Calculated properties

Q: What does DD-r²SCAN give for Sn on In's site next to a vacancy of In in bixbyite In2O3 [Ia-3] (on the In site with 6 O neighbours at a mean 2.18 Å and the In site with 6 O neighbours at a mean 2.19 Å, net spin 1 μB at charge -1 and 0 μB at charge -2, in a metastable form at charge -2) (remark: one charge is never the lowest (negative U))?
A: The (-1/-2) level relative to the valence band maximum is 2.18 eV and the (-1/-2) level's depth below the conduction band minimum is 1.34 eV.